Sm₂Pd₂In (space group P4/mbm, tetragonal) by DFT (r2SCAN) -> states at the Fermi level 0.54 per eV per atom
Bi₄In₂S₉ (space group P3̄c1, trigonal) by DFT (r2SCAN) -> r2SCAN gap without the coupling 0.98 eV
ScTiAl (space group P6₃/mmc, hexagonal) by DFT (r2SCAN) -> plasma frequency 2.16 eV, rms Fermi velocity 2.82 ×10⁵ m/s, resistivity times mean free path 31.7 ×10⁻¹⁶ Ω m², lowest plasma frequency 2.04 eV, highest plasma frequency 2.36 eV, resistivity times mean free path along best axis 25.7 ×10⁻¹⁶ Ω m²
Sr2CaIr (space group Pnma) by DFT (r2SCAN) -> volume 34 Å³ per atom
Na3NpTi2S6 (space group C2/m) by DFT (r2SCAN) -> electrons per atom (filled shells, Np 6d) 2.3, electrons per atom (filled shells, Np 5f) 4.1, band centre from the Fermi level (filled shells, Np 5f) -1.30 eV, electrons per atom (filled shells, Ti 3d) 2.6, band centre from the Fermi level (filled shells, Ti 3d) -2.67 eV, electrons per atom (filled shells, S 3p) 4.8
SrScBS₄ (space group P2₁/m, monoclinic) by DFT (r2SCAN) -> mean Bader basin volume (Sr) 18.6 Å³, mean Bader basin volume (Sc) 10.6 Å³, mean Bader basin volume (B) 3.5 Å³, mean Bader basin volume (S) 26.7 Å³
La₄RhAl₁₂ (space group Im3̄m, cubic) by DFT (r2SCAN) -> volume 21 Å³ per atom
CaMgF4 (space group C2/c) by r2SCAN shifted to the HSE06 gap -> refractive index at 589 nm (at 12° from c) 1.42, refractive index at 589 nm (along b) 1.43, refractive index at 589 nm (at 27° from a) 1.44